| Crystal | Symmetry | Theory | Result |
|---|---|---|---|
| HfThBr8 | I-4m2 | CAM-B3LYP+SOC | elastic constant C33 33.43 GPa; elastic constant C44 2.82 GPa; Poisson's ratio (Hill average) 0.345; longitudinal speed of sound in a polycrystal 2.898 km/s; transverse speed of sound in a polycrystal 1.411 km/s; elastic Debye temperature 150.0 K |
| BaNaMg2In2 | P-3m1 | HSE06 | elastic constant C33 42.64 GPa; elastic constant C44 12.18 GPa; Poisson's ratio (Hill average) 0.254; longitudinal speed of sound in a polycrystal 3.519 km/s; transverse speed of sound in a polycrystal 2.021 km/s; elastic Debye temperature 213.2 K |
| Pb2GeSn | R-3m | LDA | elastic constant C33 76.92 GPa; elastic constant C44 19.35 GPa; Poisson's ratio (Hill average) 0.282; longitudinal speed of sound in a polycrystal 3.014 km/s; transverse speed of sound in a polycrystal 1.660 km/s; elastic Debye temperature 173.2 K |
| MgCaNi$_{2}$P$_{2}$ | P-3m1 | PBEsol | elastic constant C33 125.4 GPa; elastic constant C44 53.61 GPa; Drude plasma energy (mean over directions) 4.582 eV; Drude plasma energy (in the basal plane) 4.948 eV; Drude plasma energy (along c) 3.745 eV; resistivity times mean free path, ρλ (mean over directions) 12.73 10⁻¹⁶ Ω m² |
| HfZrNbN$_{3}$ | P6$_{3}$mc | PBEsol | elastic constant C33 566.8 GPa; elastic constant C44 138.8 GPa; Poisson's ratio (Hill average) 0.258; longitudinal speed of sound in a polycrystal 7.180 km/s; transverse speed of sound in a polycrystal 4.103 km/s; elastic Debye temperature 606.9 K |
| Cs$_{4}$ZnAs$_{2}$ | R-3m | PBEsol | elastic constant C33 31.28 GPa; elastic constant C44 3.90 GPa; Poisson's ratio (Hill average) 0.302; longitudinal speed of sound in a polycrystal 2.293 km/s; transverse speed of sound in a polycrystal 1.220 km/s; elastic Debye temperature 115.3 K |
| Ta$_{3}$Mo$_{4}$ | R3m | PBEsol | elastic constant C33 353.8 GPa; elastic constant C44 122.8 GPa; Poisson's ratio (Hill average) 0.318; longitudinal speed of sound in a polycrystal 5.353 km/s; transverse speed of sound in a polycrystal 2.764 km/s; elastic Debye temperature 364.2 K |
| Li$_{2}$InAlSe$_{4}$ | I-4 | PBEsol | elastic constant C33 49.84 GPa; elastic constant C44 22.88 GPa; Poisson's ratio (Hill average) 0.317; longitudinal speed of sound in a polycrystal 3.734 km/s; transverse speed of sound in a polycrystal 1.933 km/s; elastic Debye temperature 222.4 K |
| ordered In$_{0.5}$Al$_{0.5}$S | I4/mcm | PBEsol | elastic constant C33 123.8 GPa; elastic constant C44 25.24 GPa; Poisson's ratio (Hill average) 0.228; longitudinal speed of sound in a polycrystal 4.442 km/s; transverse speed of sound in a polycrystal 2.636 km/s; elastic Debye temperature 309.7 K |
| RbNaLi$_{2}$Te$_{2}$ | P4mm | PBEsol | elastic constant C33 20.15 GPa; elastic constant C44 6.96 GPa; Poisson's ratio (Hill average) 0.275; longitudinal speed of sound in a polycrystal 2.930 km/s; transverse speed of sound in a polycrystal 1.633 km/s; elastic Debye temperature 175.6 K |
| Zr$_{4}$TiGa | P4/mmm | PBEsol | elastic constant C33 133.9 GPa; elastic constant C44 46.32 GPa; Drude plasma energy (mean over directions) 4.192 eV; Drude plasma energy (in the basal plane) 4.643 eV; Drude plasma energy (along c) 3.099 eV; resistivity times mean free path, ρλ (mean over directions) 10.24 10⁻¹⁶ Ω m² |
| La3AuIn2 | P4/mmm | PBEsol | elastic constant C33 74.34 GPa; elastic constant C44 29.50 GPa; Drude plasma energy (mean over directions) 3.848 eV; Drude plasma energy (in the basal plane) 3.670 eV; Drude plasma energy (along c) 4.181 eV; resistivity times mean free path, ρλ (mean over directions) 15.91 10⁻¹⁶ Ω m² |